Simulation summary

At the OFR2 level, a neutral Te-on-Sn antisite (next to 6 Te) in HfSnS2Te2 in P3m1 (36-atom cell, from the pure elements) (remark: doubtful: it includes the strain energy of another functional's geometry) shows a defect formation enthalpy ΔH_f of 0.72 eV.
According to DFT (PBEsol), the point defect Al_Ru^0 (next to 8 Al) in Ti-Ru-Al compound TiRu3Al2 in P4/mmm, tetragonal (pure-element reservoirs, 24-atom supercell) has a defect formation enthalpy ΔH_f of 0.13 eV.
According to DFT-LDA, a neutral Hf interstitial in Hf3ZrO8 in P-42m (24-atom cell, from the pure elements) (remark: doubtful: it includes the strain energy of another functional's geometry) has a defect formation enthalpy ΔH_f of 2.97 eV.
According to DFT (PBEsol), a neutral B vacancy (site 1 of 2) in In2B2PAs3 in Cm (32-atom cell, from the pure elements) has a defect formation enthalpy ΔH_f of -1.59 eV.
At the MACE-MPA-0 (machine-learned potential) level, the point defect V_Ge^0 in Cu2HgGeSe2Te2 in Fmm2, orthorhombic (pure-element reservoirs, 32-atom supercell) shows a defect formation enthalpy ΔH_f of 1.46 eV.
According to SevenNet-0 (machine-learned potential), the point defect Sn_Ge^0 (site 1 of 2) in La8Ge5Sn in I-4, tetragonal (pure-element reservoirs, 28-atom supercell) has a defect formation enthalpy ΔH_f of 0.20 eV.
At the r2SCAN+rVV10 level, the point defect V_Na^0 in NaNiSO4F in C2/c, monoclinic (pure-element reservoirs, 32-atom supercell) (remark: not the ground state; doubtful: it includes the strain energy of another functional's geometry) shows a defect formation enthalpy ΔH_f of 4.97 eV.
At the DFT (PBEsol) level, the point defect V_Pt^0 (next to 10 Cu and 2 Pt) in Pt-Cu compound Pt3Cu5 in Cmmm, orthorhombic (32-atom supercell, Pt-rich conditions) shows a defect formation enthalpy ΔH_f of 1.72 eV.
According to PET-MAD-S 1.6 (machine-learned potential), the point defect V_Li^0 in lithium tin sulfide (LiSnS2) in R-3m, rhombohedral (pure-element reservoirs, 28-atom supercell) has a defect formation enthalpy ΔH_f of 1.80 eV.
At the PET-OMat-S (machine-learned potential) level, the point defect V_W^0 (site 1 of 2) in W2TiSi2C5 in P3m1, trigonal (pure-element reservoirs, 40-atom supercell) shows a defect formation enthalpy ΔH_f of 2.37 eV.
According to rSCAN, the point defect V_La^0 in LaSeCl in Pnma, orthorhombic (pure-element reservoirs, 24-atom supercell) (remark: doubtful: it includes the strain energy of another functional's geometry) has a defect formation enthalpy ΔH_f of 9.01 eV.
According to HSE06 hybrid DFT, a neutral W vacancy (site 2 of 3) in Ta2NbW5 in Pmm2 (32-atom cell, from the pure elements) (remark: doubtful: it includes the strain energy of another functional's geometry) has a defect formation enthalpy ΔH_f of 4.17 eV.
According to DFT (PBEsol), the point defect Ir_Pt^0 (next to 8 Al and 4 Ir) in Ir-Pt-Al compound IrPt2Al3 in I4/mmm, tetragonal (pure-element reservoirs, 24-atom supercell) has a defect formation enthalpy ΔH_f of 0.11 eV.
At the r2SCAN+rVV10 level, the point defect V_Cd^0 (4-fold site) in cadmium tin zinc oxide (Cd2Sn3ZnO6) in Cm, monoclinic (pure-element reservoirs, 24-atom supercell) shows a defect formation enthalpy ΔH_f of 2.29 eV.
According to r2SCAN+D3(BJ), the point defect V_Pt^0 (site 5 of 5) in Pt5SSe8Te in P3m1, trigonal (pure-element reservoirs, 45-atom supercell) has a defect formation enthalpy ΔH_f of 2.64 eV.
According to DFT-LDA, a neutral Si vacancy in LaAl2Si2 in P-3m1 (45-atom cell, from the pure elements) (remark: doubtful: it includes the strain energy of another functional's geometry) has a defect formation enthalpy ΔH_f of 2.21 eV.